Simulation summary

clean (100) surface of tungsten, one impact of a neutral 15 eV He atom, incidence ⊥ surface, two top-layer W atoms 1.86 and 1.99 Å off the incident axis, slab T = 0 K, depth from the top host atom (+ below, − above)
functional: r²SCAN molecular dynamics
remark: one trajectory, not a mean
kinetic energy of the slab (at 17.4 fs): 0.29 eV
kinetic energy of the slab (at 20.8 fs): 0.49 eV
kinetic energy of the slab (at 22.8 fs): 0.75 eV
kinetic energy of the slab (at 30.5 fs): 1.97 eV
kinetic energy of the slab (at 41.7 fs): 2.69 eV
kinetic energy of the slab (at 50.5 fs): 1.97 eV

(100)-oriented Si slab with a 2×1 reconstruction and every dimer atom singly terminated by H, one impact of a neutral 25 eV Ar atom, incident along the normal, aimed at a point 0.1 Å from the middle of the widest gap between the top atoms, on a line that passes 1.91 Å from Si 1.2 Å below the top and 0.15 Å from Si 2.5 Å below the top, slab at 0 K, depths below the host's highest atom, negative above it
functional: r²SCAN molecular dynamics
remark: one trajectory, not a mean
kinetic energy of the slab (at 39.9 fs): 5.11 eV
kinetic energy of the slab (at 41.8 fs): 7.76 eV
kinetic energy of the slab (at 166.4 fs): 4.14 eV
kinetic energy of the slab (at 291.8 fs): 5.40 eV
kinetic energy of the slab (at 417.2 fs): 3.18 eV
kinetic energy of the slab (at 542.6 fs): 2.77 eV